DFT results

| formula | space group | system | method | remark | isotropic ⁷³Ge hyperfine coupling a [MHz] | axial ⁷³Ge hyperfine coupling b (A∥ = a + 2b) [MHz] |
|---|---|---|---|---|---|---|
| alpha-quartz germanium dioxide | #152 | pair made of a Hf dopant on a Ge site and a P dopant on a Ge site (Hf_Ge–P_Ge), charge 0, spin 1/2, about C1 symmetry, nucleus: Ge with 3 O at 1.77 to 1.79 Å, with the most spin | r2SCAN on HSE06 geometries | this charge is never the stable one; the isotropic part lacks core polarization | -807 | -18.8 |
| diamond-cubic Ge | Fd-3m | S on Ge's site next to a vacancy of Ge, at the measured lattice, charge +1, spin 1/2, about Cs symmetry, nucleus: Ge with 4 Ge at 2.44 to 2.47 Å, 4.19 Å from the atom with the most spin, mean of 2 alike | PBEsol on HSE06 geometries | probably depends on the cell's size; sensitive to the k-mesh; rough, as it's sensitive to the k-mesh; the isotropic part lacks core polarization | -6.13 | -1.91 |